Crystal & Symmetry & Theory & Frontier-band DMFT gap in the paramagnetic phase [eV] & Long-lived local moment from DMFT on the frontier bands [μ_B] \\
\hline
YMoO3 & Pnma & r2SCAN+DMFT on the frontier bands at 600 K, paramagnetic & 2.32 & 2.9 \\
Cs$_4$CrSe$_4$ & P4$_2$/nmc, tetragonal & r2SCAN+DMFT on the frontier bands at 600 K, paramagnetic & 3.3 & 2 \\